* K2SrTiO4 [I-4]: r2SCANh volume 19.1 Å³ per atom
* ArCsZnCl3 [P21, monoclinic]: r²SCAN volume 31.6 Å³ per atom